{"formula": "Sr3SnSe4", "sg": "Pmm2", "xc": "r²SCAN and r²SCAN+rVV10", "remark": "signs depend on the cell's orientation", "Pockels coefficient (r51) [pm/V]": 80.6, "Pockels coefficient (r13) [pm/V]": 20.4, "Pockels coefficient (r33) [pm/V]": 20.0, "Pockels coefficient (r42) [pm/V]": 1.35, "Pockels coefficient (r23) [pm/V]": 0.81}
{"formula": "Sr2PN3", "sg": "Cmce, #64", "xc": "DFT-r2SCAN", "highest phonon frequency [cm-1]": 1015, "highest longitudinal phonon frequency at gamma [cm-1]": 1015, "mean phonon frequency [cm-1]": 398, "Debye temperature of the mean phonon frequency [K]": 763, "widest phonon gap [cm-1]": 122, "zero point energy [meV/atom]": 74.0}
{"formula": "ScSb3S6", "sg": "P2_1/m, #11", "xc": "r²SCAN + SOC", "remark": "The undoped crystal's own electrons and holes change the coefficient by 10 μV/K or more up to 10¹⁸ per cm³ at 900 K, and the second set's often at heavier doping and lower temperature too. Those values hang on the gap, and on giving electrons and holes the same relaxation time. r2SCAN usually makes a gap too narrow. HSE06 gives these bands a gap of 1.38 eV", "undoped carriers of each sign (600 K) [per cm³]": 9.3e+15, "undoped carriers of each sign (900 K) [per cm³]": 3.8e+17}
{"formula": "CsB9H14", "sg": "P-1", "case": "holes", "xc": "r²SCAN + SOC", "remark": "The holes are so heavy that they may hop rather than move in bands, which the calculation assumes", "highest power factor over relaxation time (300 K) [×10¹⁰ W/(m K² s)]": 5.6, "highest power factor over relaxation time (600 K) [×10¹⁰ W/(m K² s)]": 4.8, "highest power factor over relaxation time (900 K) [×10¹⁰ W/(m K² s)]": 3.8}
{"formula": "Au2AsP2", "sg": "C2/m, #12", "xc": "HSE06 + SOC", "undoped conductivity over relaxation time (best conducting, 300 K) [×10¹⁸ per Ω m s]": 4.2, "undoped conductivity over relaxation time (best conducting, 600 K) [×10¹⁸ per Ω m s]": 8.9, "undoped conductivity over relaxation time (best conducting, 900 K) [×10¹⁸ per Ω m s]": 15, "undoped conductivity over relaxation time (second, 300 K) [×10¹⁸ per Ω m s]": 0.91, "undoped conductivity over relaxation time (second, 600 K) [×10¹⁸ per Ω m s]": 2.2, "undoped conductivity over relaxation time (second, 900 K) [×10¹⁸ per Ω m s]": 3.9}
{"formula": "Rb2Bi2(SeO3)3F2", "sg": "Cm, #8", "case": "n-type carriers", "xc": "HSE06 + SOC", "Seebeck coefficient at 900 K (doping 1e+18 per cm³) [μV/K]": -686, "Seebeck coefficient at 900 K (doping 1e+19 per cm³) [μV/K]": -488, "Seebeck coefficient at 900 K (doping 1e+20 per cm³) [μV/K]": -296, "Seebeck coefficient at 900 K (doping 1e+21 per cm³) [μV/K]": -125}
{"formula": "SrFe2OS2", "sg": "Pmmn", "xc": "DFT-r2SCAN", "percent change of axes for 1 percent of volume (a)": 0.28, "percent change of axes for 1 percent of volume (b)": 0.34, "percent change of axes for 1 percent of volume (c)": 0.38}
{"formula": "CaInVF6", "sg": "P312, #149", "xc": "r²SCAN+U and HSE06", "static dielectric constant": 12.2}
{"formula": "NaCaMn2(HPO4)2(PO4)", "sg": "C2/c, #15", "case": "temperature: 600 K", "xc": "r²SCAN+U", "lattice thermal conductivity (a) [W/(m K)]": 1.6, "lattice thermal conductivity (b) [W/(m K)]": 1.6, "lattice thermal conductivity (c) [W/(m K)]": 1.6}
{"formula": "K2MoO2S2", "sg": "C2/c, #15", "case": "n-type carriers", "xc": "HSE06 + SOC", "Seebeck coefficient at 900 K (doping 1e+18 per cm³) [μV/K]": -709, "Seebeck coefficient at 900 K (doping 1e+19 per cm³) [μV/K]": -511, "Seebeck coefficient at 900 K (doping 1e+20 per cm³) [μV/K]": -312, "Seebeck coefficient at 900 K (doping 1e+21 per cm³) [μV/K]": -115}
{"formula": "ZnGa2Te4", "sg": "I-42m, #121", "case": "temperature: 300 K", "xc": "r²SCAN+rVV10", "frequency below which heat is carried (50%) [cm-1]": 38, "frequency below which heat is carried (90%) [cm-1]": 72}
{"formula": "SrZn2P2", "sg": "P-3m1, #164", "xc": "HSE06 + SOC", "undoped carriers of each sign (900 K) [per cm³]": 1.1e+16}
{"formula": "Sr4Bi2O", "sg": "I4/mmm, #139", "xc": "r²SCAN+rVV10", "remark": "has imaginary modes; without LO-TO splitting", "highest zone-center phonon [cm⁻¹]": 289}
{"formula": "Hg2ZnS3", "sg": "Cmc2_1, #36", "xc": "r²SCAN + SOC", "remark": "The undoped crystal's own electrons and holes change the coefficient by 10 μV/K or more up to 10¹⁸ per cm³ at 600 K and up to 10¹⁹ at 900 K, and the second set's often at heavier doping and lower temperature too. Those values, of which some even have their sign reversed, hang on the gap, and on giving electrons and holes the same relaxation time. r2SCAN usually makes a gap too narrow. HSE06 gives these bands a gap of 1.25 eV", "undoped conductivity over relaxation time (600 K) [×10¹⁸ per Ω m s]": 0.010, "undoped conductivity over relaxation time (900 K) [×10¹⁸ per Ω m s]": 0.14}
{"formula": "AgTaF6", "sg": "P4_2/mcm, #132", "case": "n-type carriers", "xc": "HSE06 + SOC", "remark": "The electrons are so heavy that they may hop rather than move in bands, which the calculation assumes", "Seebeck coefficient at 900 K (doping 1e+18 per cm³) [μV/K]": -840, "Seebeck coefficient at 900 K (doping 1e+19 per cm³) [μV/K]": -642, "Seebeck coefficient at 900 K (doping 1e+20 per cm³) [μV/K]": -444, "Seebeck coefficient at 900 K (doping 1e+21 per cm³) [μV/K]": -247}
{"formula": "Gd2IrO6", "sg": "P2_12_12_1, #19", "xc": "DFT-r2SCAN", "energy above hull [meV/atom]": 0.0, "cohesive energy [eV/atom]": 6.03, "density [g/cm³]": 8.30, "formation energy with spin-orbit coupling [eV/atom]": -2.464}
{"formula": "BaRhIn2", "sg": "Cmcm, #63", "xc": "DFT-r2SCAN", "rms displacement at 298 K (In, a) [Å]": 0.096, "rms displacement at 298 K (In, b) [Å]": 0.119, "rms displacement at 298 K (In, c) [Å]": 0.098}
{"formula": "KAlTe2", "sg": "I4/mcm, #140", "xc": "r²SCAN+rVV10", "rms displacement at 298 K (K, c) [Å]": 0.137, "rms displacement at 298 K (K, perpendicular to c) [Å]": 0.159, "rms displacement at 298 K (Al, c) [Å]": 0.101, "rms displacement at 298 K (Al, perpendicular to c) [Å]": 0.123, "rms displacement at 298 K (Te, c) [Å]": 0.111, "rms displacement at 298 K (Te, perpendicular to c) [Å]": 0.119}
{"formula": "chalcopyrite CuGaTe2", "sg": "I-42d", "case": "holes", "xc": "HSE06 + SOC", "Seebeck coefficient at 900 K (doping 1e+18 per cm³) [μV/K]": 587, "Seebeck coefficient at 900 K (doping 1e+19 per cm³) [μV/K]": 392, "Seebeck coefficient at 900 K (doping 1e+20 per cm³) [μV/K]": 208, "Seebeck coefficient at 900 K (doping 1e+21 per cm³) [μV/K]": 83}
{"formula": "LaCrTeO6", "sg": "P-31c", "xc": "r²SCAN+U", "mean linear thermal expansion (200 K) [ppm/K]": 2.4, "mean linear thermal expansion (300 K) [ppm/K]": 3.6, "mean linear thermal expansion (400 K) [ppm/K]": 4.2, "mean linear thermal expansion (500 K) [ppm/K]": 4.6, "mean linear thermal expansion (700 K) [ppm/K]": 5.0, "mean linear thermal expansion (1000 K) [ppm/K]": 5.2}
{"formula": "Cu2PdO4", "sg": "P-1, #2", "case": "temperature: 300 K", "xc": "DFT-r2SCAN", "median free path (heat carriers) [nm]": 54, "median speed (heat carriers) [km/s]": 3.0, "median lifetime (heat carriers) [ps]": 16}
{"formula": "AlVMoO6", "sg": "P4_2nm, #102", "xc": "r²SCAN+U and HSE06", "highest polar longitudinal frequency [cm-1]": 864}
{"formula": "MoP4", "sg": "C2/c, #15", "xc": "r²SCAN + SOC", "remark": "The undoped crystal's own electrons and holes change the coefficient by 10 μV/K or more up to 10²⁰ per cm³ at 300 K, up to 10²⁰ at 600 K and up to 10²⁰ at 900 K, and the second set's often at heavier doping and lower temperature too. Those values, of which some even have their sign reversed, hang on the overlap, and on giving electrons and holes the same relaxation time. r2SCAN can close a real gap. HSE06 gives these bands a gap of 0.03 eV", "undoped carriers of each sign (300 K) [per cm³]": 1.2e+20, "undoped carriers of each sign (600 K) [per cm³]": 1.7e+20, "undoped carriers of each sign (900 K) [per cm³]": 2.4e+20}
{"formula": "CuGeAsS", "sg": "R3m, #160", "xc": "HSE06 + SOC", "undoped Seebeck coefficient (a, 300 K) [μV/K]": -399, "undoped Seebeck coefficient (a, 600 K) [μV/K]": -210, "undoped Seebeck coefficient (a, 900 K) [μV/K]": -160, "undoped Seebeck coefficient (c, 300 K) [μV/K]": -471, "undoped Seebeck coefficient (c, 600 K) [μV/K]": -315, "undoped Seebeck coefficient (c, 900 K) [μV/K]": -264}